| Compound | Space group | System | Theory | Remark | Surface energy [J/m2] |
|---|---|---|---|---|---|
| TiPdZn2 | F-43m | (110) surface, 4.3 Å film | optB88-vdW | doubtful: it includes the strain energy of another functional's geometry | 1.42 |